First-principles data

Task: estimate the DFT (PBEsol) result for an anatase TiO₂ supercell of 8 formula units with 1 Dy substituting for Ti and 1 F for O (lowest in energy of the configurations sampled, Cm structure relaxed to zero stress, undistorted anatase axes a ≤ b) (remark: not checked against measurements; the anatase cell is probably only metastable; includes local shifts around the defects).
Answer: mean Ti polar displacement ⟨u_a⟩ 0.013 Å, average Ti polar off-centering along b 0.000 Å and avg. Ti polar shift ∥ c 0.053 Å

Q: What does DFT-LDA give for the 16-formula-unit anatase TiO₂ cell containing 1 Ca_Ti and 1 oxygen vacancy (V_O) (most stable configuration found, fully relaxed, Pm symmetry, ideal anatase axes, a ≤ b) (remark: not checked against measurements; functionals give different space groups; includes local shifts around the defects)?
A: The mean Ti polar displacement ⟨u_a⟩ is 0.004 Å, the average Ti polar off-centering along b is 0.000 Å and the avg. Ti polar shift ∥ c is 0.000 Å.

Task: estimate the r2SCAN+rVV10 result for a perovskite (CaTiO₃)_8 cell with Ti occupying 1 of the Ca positions and 1 more left vacant (lowest arrangement found, stress-free, space group Pmm2, pseudocubic axes a ≤ b ≤ c) (remark: not checked against measurements; includes local shifts around the defects).
Answer: mean Ti polar displacement ⟨u_a⟩ 0.000 Å, average Ti polar off-centering along b 0.000 Å and avg. Ti polar shift ∥ c 0.239 Å

Q: What does DFT (PBEsol) give for a (110) superlattice of rutile TiO2 and SiO2 (1 and 1 cation planes in turn, stress-free, space group Pmm2, the ideal rutile cell's axes a ≤ b) (remark: not checked against measurements; undoped rutile TiO2 comes out much too soft)?
A: The mean Ti polar displacement ⟨u_a⟩ is 0.000 Å, the average Ti polar off-centering along b is 0.000 Å and the avg. Ti polar shift ∥ c is 0.061 Å.